Simulation summary

Within PBEsol+D3(BJ), InS in Pnnm (+1.6% biaxial strain in the (001) plane) (remark: doubtful: the result may owe much to the strain of another method's geometry) is found to have a computed electronic band gap of 1.4 eV. As measured, unstrained InS (β, orthorhombic, Pnnm) has a band gap of 2.07 eV (indirect).